Calculated properties

crystal & symmetry & case & theory & remark & result \\
\hline
F-terminated Si(100)-(2×1) (one F per dimer atom) & - & O atom (bonded to C and Al, and to Si of the surface) of intact adsorbed AlMe2(OiPr), surface coverage 0.85 nm⁻² & PBEsol ΔSCF on r2SCAN+rVV10 geometries & not checked against measurements; at best metastable, as a reacted form is lower & core-level O 1s binding-energy shift (relative to O bonded to C and Al in gaseous AlMe2(OiPr)) 1.95 eV \\
As dangling bond backed by one each of Al, Ga and In, with an S atom added, near the interface of Al2O3 on As-terminated In0.5Ga0.5As(001) & - & in the In0.5Ga0.5As layer, 0.8 Å from its lower arsenic-terminated (001) boundary with Al2O3 (interface 2) & HSE06 & one site in one model; the passivant also bonds to other atoms & net spin moment (charge state +1) 0.00 μB; length of the S atom's shortest bond, to As (charge state +1) 2.277 Å; intrinsic atomic orbital (IAO) charge of the S atom (charge state +1) -0.39 e \\
a-SiO2 with 4.1 F/nm² & - & etch step (*O)2SiF2 + Cl2(g) → (*O)SiClF2 + *OCl (Cl2 breaking the Si-O back bond; once the site has reacted with 1 HF), initial first coordination shell of one Si: F at 1.56, 1.57 Å and O at 1.60, 1.60 Å, in-plane cell area 1.45 nm² & transition-state theory on ωB97M-V//r2SCAN+rVV10 & r2SCAN+rVV10 missed its lab check on barriers; a lower path may exist; one patch of a glass that a learned potential made; one site of one small amorphous model; the surface is metastable, as it has a lower form & log10 of the rate of crossing the barrier in s⁻¹ (from the gas at 1 Torr, per free site, 25 °C) -55.2; log10 of the rate of crossing the barrier in s⁻¹ (from the gas at 1 Torr, per free site, 250 °C) -31.0; log10 of the rate of crossing the barrier in s⁻¹ (from the gas at 1 Torr, per free site, 600 °C) -17.9; log10 of the rate constant of crossing the barrier in s⁻¹ (from the adsorbed state, 25 °C) -49.7; log10 of the rate constant of crossing the barrier in s⁻¹ (from the adsorbed state, 250 °C) -23.7; log10 of the rate constant of crossing the barrier in s⁻¹ (from the adsorbed state, 600 °C) -9.8 \\
reaction Al(Me-amd)(C2H5)2* → Al(Me-amd)(C2H5)* + C2H5* on Al/Cu-terminated θ-CuAl2(101) & - & Me-amd: N,N'-dimethylacetamidinate & r2SCAN+rVV10//rev-vdW-DF2 & this method puts whole depositions too far uphill & reaction energy (each species adsorbed separately) -0.44 eV \\
an interstitial O2 molecule in amorphous InGaZnO4 of low density (4.75 g/cm³) & - & mean over sites beside voids, Fermi level at the conduction band minimum, against O2 gas & DD-PBE0 & a learned potential made the glass; not checked against measurements, and a related check on crystals missed; without dispersion & formation energy (charge 0) -0.01 eV; formation energy (charge -1) -1.13 eV; formation energy (charge -2) -1.67 eV \\
gas-phase dissociation InCl2(iPr-amd)⁺ → InCl2⁺ + iPr-amd & - & iPr-amd: N,N'-diisopropylacetamidinato & ωB97M-V//ωB97X-D3(BJ) & not checked against measurements & dissociation energy at 0 K 3.90 eV \\
periclase (magnesium monoxide) & - & gallium dopant on a magnesium site, charge state +1 & r2SCAN + T-matrix & not checked against measurements; the defect's scattering is probably a little low; a charged defect's resonance can depend on the cell's size & lowest resonant phonon-scattering frequency (sharp or broad, from the scattering phase shifts) 6.2 THz \\
amorphous ternary oxide containing gallium and zinc in a mole ratio of 5 to 1 & - & Ga atom (bonded to 4 O; 2.48 Å from the defect) at interstitial H (charge +1; as a hydroxyl; nearest metals Ga at 2.4 Å, Ga at 2.5 Å, Ga at 2.7 Å, Ga at 3.1 Å and Ga at 3.4 Å) & HSE06 on r2SCAN geometries & such values missed their lab check; a learned potential made the glass; includes a lasting rearrangement of the glass & quadrupole coupling C_Q of ⁷¹Ga 13.0 MHz \\
amorphous HfO2 with 6.7 OH per nm² & - & reaction O-H* + Si2Cl6 → O-Si(SiCl3)Cl2* + HCl (first ligand exchange; SiCl3 = trichlorosilyl), 1.19 nm² cell & r2SCAN+rVV10 & one patch of a glass that a learned potential made; other bonds change too & highest occupied level of the slab (after the step, with any gaseous product gone, relative to vacuum) -6.05 eV; lowest unoccupied level of the slab (after the step, with any gaseous product gone, relative to vacuum) -1.77 eV; change in the cell's outward dipole (after the step, with any gaseous product gone, from the surface before the step) -0.20 e Å \\
amorphous ternary oxide containing indium and zinc in a mole ratio of 1 to 2 & - & Zn atom (bonded to 4 O at 1.94 to 2.08 Å), sample 5, generated by quenching, no defect introduced & LAK on r2SCAN geometries & such values missed their lab check; a learned potential made the glass & quadrupole coupling C_Q of ⁶⁷Zn 21.4 MHz \\
[Bi(C2H8N2)(OH)(H2O)4]²⁺ complex in water & - & distorted pentagonal bipyramidal, singlet, ligand bound by 2 amine N; ligand, in any protonation state: ethylenediamine & ωB97M-V/SMD//B3LYP-D4 with no outer waters & - & HOMO energy -10.250 eV; LUMO energy (may be a diffuse state) 0.530 eV; continuum solvation energy -852.9 kJ/mol; dipole moment (about the center of mass) 4.91 D \\
gas-phase dissociative electron attachment e⁻ + Pt(CO)3(PMe3) → Pt(CO)3⁻ + PMe3 & - & - & PBE0-D3(BJ)//ωB97X-D3(BJ) & not checked against measurements & thermochemical threshold energy at 0 K -0.09 eV \\
wurtzite aluminium nitride & P63mc, hexagonal & vacancy–calcium defect pair (Va_N–Ca_Al), charge -1, spin 1/2, about C1 symmetry, nucleus: Al with 3 N at 1.88 to 1.94 Å, 3.17 Å from the atom with the most spin & PBEsol on HSE06 geometries & the sign means little, as η is near 1 & quadrupole coupling eQVzz/h of ²⁷Al 4.04 MHz \\
gas-phase protonolysis MoOF4 + CH3CH(CH3)OH → MoO(CH3CH(CH3)O)F3 + HF & - & - & PBE0-D3(BJ)//ωB97X-D3(BJ) & the same calculation in ωB97M-V missed its lab check on activation energies & activation enthalpy at 298 K (from separated reactants, singlet path) -2.6 kJ/mol \\
amorphous In2O3 & - & O atom (bonded to 3 In; 2.80 Å from the defect) at interstitial H (charge -1; as a hydroxyl; nearest metals In at 2.6 Å, In at 2.7 Å, In at 2.9 Å, In at 3.2 Å and In at 3.2 Å) & LAK on r2SCAN geometries & such values missed their lab check; a learned potential made the glass; metals trap two of the electrons, and in HSE06 such forms are almost never as stable as charge +1; includes a lasting rearrangement of the glass & quadrupole coupling C_Q of ¹⁷O 5.43 MHz \\
calcia & Fm-3m, cubic & under uniaxial tension along [111], all other stress components relaxed & r2SCAN & - & distance between the Ca-O neighbours that the load stretches most (at 12.5% tensile strain) 2.473 Å; distance between the Ca-O neighbours that the load stretches most (at 15% tensile strain) 2.494 Å; distance between the Ca-O neighbours that the load stretches most (at 17.5% tensile strain) 2.515 Å \\